{"compound": "CuAu-ordered In₀.₅Ga₀.₅Sb", "method": "r2SCAN+rVV10", "formation energy from the elements [eV/atom]": -0.19}
{"compound": "RuSb₇As₂₄Te₄₈", "space_group": "Cm", "method": "r2SCAN+rVV10", "formation energy from the elements [eV/atom]": -0.01}
{"compound": "VTi₃C₄", "space_group": "Cmmm", "method": "r2SCAN meta-GGA", "formation energy from the elements [eV/atom]": -0.87}
{"compound": "olivine-type SnMg₂S₄", "method": "r2SCAN meta-GGA", "formation energy from the elements [eV/atom]": -1.16}
{"compound": "Al31Si16BiTe16", "space_group": "P2", "method": "HSEsol", "formation energy from the elements [eV/atom]": -0.17}
{"compound": "SnZr₃O₈", "space_group": "I4̄2m", "method": "r2SCAN meta-GGA", "formation energy from the elements [eV/atom]": -3.23}
{"compound": "ZnIr₁₇La₂₇", "space_group": "P1", "method": "r2SCAN meta-GGA", "formation energy from the elements [eV/atom]": -0.71}
{"compound": "Al₅W", "space_group": "P6₃22", "method": "r2SCAN meta-GGA", "formation energy from the elements [eV/atom]": -0.18}